When butanal adsorbed on α-cristobalite SiO2(101) with 2.4 OSiMe3 and 2.4 OH per nm² (coverage 0.61 per nm², reacted: C5H11O (with CH3 from the surface, on Si)) is calculated with ωB97M-V//r2SCAN+rVV10 (remark: not checked against measurements; one of several forms of this termination; other products may be lower), the ΔE_ads, reactive, from the gas phase (exothermic < 0) is -1.96 eV.

When acetic acid adsorbed on bare bixbyite Y2O3(111) (coverage 0.52 per nm², reacted: split into C2H3O2 (on Y) and H (on O), 1 O-H bond opened) is calculated with r2SCAN+rVV10 (remark: other products may be lower), the ΔE_ads, reactive, from the gas phase (exothermic < 0) is -3.46 eV.

When EtOH adsorbed on bare AlN(10-10) (coverage 1.08 per nm², reacted: split into C2H5O (on Al) and H (on N), 1 O-H bond opened) is calculated with rev-vdW-DF2//r2SCAN+rVV10 (remark: not checked against measurements; other products may be lower), the ΔE_ads, reactive, from the gas phase (exothermic < 0) is -3.03 eV.

When SiH3Cl on clean Si(100)-p(2×2) with buckled dimers (coverage 0.85 per nm², reacted: split into SiH3 (on Si) and Cl (on Si), 1 Si-Cl bond opened) is calculated with ωB97M-V//r2SCAN+rVV10 (remark: the same calculation in r2SCAN+rVV10 missed its lab check; other products may be lower), the ΔE_ads, reactive, from the gas phase (exothermic < 0) is -2.40 eV.

When SiMe3(NHSiMe3) adsorbed on bare monoclinic HfO2(-111) (coverage 0.76 per nm², reacted: split into SiC3H9 (on O) and SiC3H10N (on Hf), 1 Si-N bond opened) is calculated with RPBE-D3//r2SCAN+rVV10 (remark: not checked against measurements; other products may be lower), the ΔE_ads, reactive, from the gas phase (exothermic < 0) is -2.01 eV.

When CF3COOH/(2×1)-O/Mo(110) with half a monolayer of threefold-site O (coverage 0.89 per nm², reacted: split into C2O2F3 (on Mo) and H (on Mo), 1 O-H bond opened) is calculated with vdW-DF2 (remark: not checked against measurements; other products may be lower), the ΔE_ads, reactive, from the gas phase (exothermic < 0) is -1.12 eV.

When acetic acid adsorbed on bare rutile SnO2(110) (coverage 0.78 per nm², reacted: split into C2H3O2 (on Sn) and H (on O), 1 O-H bond opened) is calculated with rev-vdW-DF2//r2SCAN+rVV10 (remark: depends on the slab's thickness; other products may be lower), the ΔE_ads, reactive, from the gas phase (exothermic < 0) is -2.65 eV.

We ran vdW-DF2 on hexafluorobutadiene adsorbed on TiN(111), with a full layer of O in the places of the next N, and H on one O in three (coverage 1.08 per nm², reacted: split into C4HF5 (with H from the surface, unbound) and HF (with H from the surface, unbound), 1 C-F bond opened) (remark: not checked against measurements; an idealized termination; other products may be lower) and found that its ΔE_ads, reactive, from the gas phase (exothermic < 0) is -2.76 eV.

We ran ωB97M-V//r2SCAN+rVV10 on XeF2 adsorbed on bare α-Al2O3(0001) (coverage 0.73 per nm², reacted: split into Xe (on Al) and 2 × F (on Al), 2 Xe-F bonds opened) (remark: not checked against measurements; other products may be lower) and found that its ΔE_ads, reactive, from the gas phase (exothermic < 0) is -3.04 eV.

When adsorbed HCHO on β-Si3N4(0001) with surface densities of 6.0 nm⁻² NH2 and 6.0 nm⁻² NH (coverage 0.67 per nm², reacted: CH4NO (with NH2 from the surface, on Si)) is calculated with rev-vdW-DF2//r2SCAN+rVV10 (remark: not checked against measurements; other products may be lower), the ΔE_ads, reactive, from the gas phase (exothermic < 0) is -1.16 eV.

When Mo(C6H6)2 adsorbed on bare Cu2O(111) (coverage 0.81 per nm², reacted: split into MoC6H6O (with O from the surface, on O) and C6H6 (on Cu), 6 Mo-C bonds opened) is calculated with rev-vdW-DF2//r2SCAN+rVV10 (remark: not checked against measurements; other products may be lower), the ΔE_ads, reactive, from the gas phase (exothermic < 0) is -2.57 eV.

When NO on clean NiSi(010) (Pnma setting, b the shortest axis) (coverage 0.89 per nm², reacted: split into N (on Ni and Si) and O (on Si), 1 N-O bond opened) is calculated with rev-vdW-DF2 (remark: not checked against measurements; the thin slab distorts; the surface is metastable, as it has a lower form; other products may be lower), the ΔE_ads, reactive, from the gas phase (exothermic < 0) is -5.74 eV.